Ti4W5 (P-3m1) / r²SCAN / volume per atom: 16 Å³/atom
CoNiRu₄ (P4/mmm) / GGA-PBEsol / density of electronic states g(E) within roughly 0.2 eV on either side of the Fermi level: 1.165 states/eV per atom / polycrystalline shear modulus in the Voigt-Reuss-Hill approximation: 175.2 GPa / Hill Young's modulus EH: 440.9 GPa / elastic constant C11: 590.7 GPa / elastic constant C12: 116.5 GPa / elastic constant C13: 221.3 GPa
GaAlB₃N₅ (R3m) / GGA-PBEsol / formation enthalpy: -0.9 eV/atom
In₅PAs₂Sb₂ (C2/m), sheared by +6.75% between the [001] and [010] axes / PET-MAD-S 1.6 (machine-learned potential) / E_strained − E_unstrained: 11.11 meV/atom / shearing stress: 1.996 GPa
V₂Rh₃Ir₃ (P-6m2) / GGA-PBEsol / K0: 322 GPa
beryllia (BeO) (F-43m) / PBEsol on HSE06 bands+SOC / electron mobility averaged over all directions at 300 K: 854.5 cm²/(V s)
YTeBr (Pmmn), -1% biaxial strain in the (001) plane / rVV10 (remark: without LO-TO splitting) / highest Γ-point phonon frequency: 193 cm⁻¹
WMo2STe3Se2 (Cm), +3% biaxial strain in the (001) plane / rVV10 / volume per atom: 25 Å³/atom
LaWN₂ (P4/mmm) / GGA-PBEsol / density of electronic states g(E) within roughly 0.2 eV on either side of the Fermi level: 0.342 states/eV per atom / Fermi-surface average of vF: 6.548 10⁵ m/s / polycrystalline shear modulus in the Voigt-Reuss-Hill approximation: 126.0 GPa / Hill Young's modulus EH: 313.4 GPa / elastic constant C11: 596.1 GPa / elastic constant C12: 158.2 GPa
B2 ruthenium aluminide, sheared by +1.5% between the [001] and [110] axes / PET-MAD-S 1.6 (machine-learned potential) / softest optical mode frequency at q = 0 (negative if unstable): 310.1 cm⁻¹
KAgO₂ (C2/c), (001) in-plane biaxial strain of +0.5% / GGA-PBEsol / static εr: 6
CaIn₂Se₄ (Fd-3m) / DD-RSH-CAM / theoretical lowest direct bandgap: 2.136 eV
ZrTiN₂O (Fmm2) / SCAN+rVV10 / volume per atom: 16 Å³/atom
YRu₂P₂ (I4/mmm) / DFT-LDA / formation enthalpy: -1.1 eV/atom
Li₂CrO₂ (P-3m1) / r²SCAN (remark: not the ground state) / theoretical band gap: 0.0 eV
Sb2N2TeSe (P-1) / BEEF-vdW (remark: doubtful: it relaxed to a cell whose proportions differ from the given one's by over 8%) / theoretical band gap: 1.1 eV